## CuZnH₃ (Pm-3m)
r2SCAN results
density of states at the Fermi energy: 0.171 states/eV per atom

## ReWS₂Se₂ (P-6m2)
rev-vdW-DF2 results
density of states at the Fermi energy: 0.430 states/eV per atom

## NiCuAl (P3m1)
PBEsol results
density of states at the Fermi energy: 0.496 states/eV per atom
average electron speed at the Fermi level: 5.246 10⁵ m/s

## TlInAsBr (Fmmm), under biaxial strain of +1% in the (100) plane
PBE results
density of states at the Fermi energy: 0.161 states/eV per atom
energy relative to the unstrained structure: 0.440 meV per atom
average in-plane normal stress (+ tensile, − compressive): 0.288 GPa